Calculated properties

PBEsol on HSE06 geometries predicts that a carbon atom occupying an aluminum lattice site adjacent to a calcium atom occupying an aluminum lattice site in α-alumina (charge -1, spin 1/2, about C1 symmetry, nucleus: Al with 6 O at 1.80 to 2.10 Å, 3.16 Å from the atom with the most spin) (remark: the isotropic part lacks core polarization) has an isotropic ²⁷Al HFCC of 21.6 MHz and an axial part b of the aluminum-27 hyperfine interaction (A∥ = A_iso + 2b) of 1.84 MHz.